Simulation summary

| formula | symmetry | system | functional | remark | result |
|---|---|---|---|---|---|
| Pd₂Si | P-62m | Nb interstitial | optB86b-vdW on r2SCAN geometries | not checked against measurements; a lower, disordered structure isn't counted | Nb defect formation energy (reference: elemental bulk Nb) 1.39 eV |
| ScAl | Pm-3m | Re substituting for Sc | DFT-r2SCAN | not checked against measurements | defect formation energy of dissolved Re, chemical potentials fixed by bulk Re and bulk Sc 1.77 eV |
| NbSi₂ | P6₂22 | one C atom captured by the Si monovacancy, C coordinated by 3 Si, vacancy formation energy included, referenced to diamond and elemental Si | PBEsol on rescaled r2SCAN geometries | not checked against measurements | energy of solution ΔE_sol (ZPE not included) 3.83 eV |
| Ti₂AlC | P6₃/mmc | one P atom captured by the Al monovacancy, 6 Ti and 6 Al around the P atom, energy to form the vacancy counted, P2 gas as the P source, removed Al placed in a pure Al reservoir | RPBE on rescaled r2SCAN geometries | not checked against measurements | energy of solution ΔE_sol (ZPE not included) -1.30 eV; impurity solution energy after r2SCAN zero-point correction -1.29 eV |
| Ta4N5 | I4/m | Pt on Ta's site, rich limits set by the pure elements or spontaneous vacancies, ignoring other compounds | DFT-r2SCAN | not checked against measurements | solution energy of Pt under Ta-rich conditions, relative to bulk Pt 5.17 eV; solution energy of Pt under N-rich conditions, relative to bulk Pt 3.22 eV |
| Co interstitial in a-La₂O₃ | - | defect charge 0, energetically preferred site of each cell, arithmetic mean over cells | PBEsol on r2SCAN geometries | not checked against measurements; a learned potential made the glass; an electronic state is unsure; charge or spin leaves the guest in some cells; the glass settled further in some cells | formation energy in the Co-rich limit (bulk Co reference) 1.50 eV; dissolution energy with respect to a free Co atom -4.32 eV |
| CaMgSi₂O₆ (amorphous) | - | one N2 molecule, lowest-energy interstitial site of one cell, centre 2.45 Å from the nearest pristine host atom, shortest contact with the host N···O 2.63 Å | PBE0-D3(BJ) on r2SCAN+rVV10 geometries | not checked against measurements; a learned potential made the glass | incorporation energy E_inc (free-gas reference, negative means bound) 0.19 eV |
| Nb₂O₅ (amorphous) | - | one Kr atom, lowest-energy interstitial site of one cell, centre 2.88 Å from the nearest pristine host atom, shortest contact with the host Kr···O 2.97 Å | rev-vdW-DF2 on r2SCAN+rVV10 geometries | not checked against measurements; a learned potential made the glass | incorporation energy E_inc (free-gas reference, negative means bound) -0.02 eV |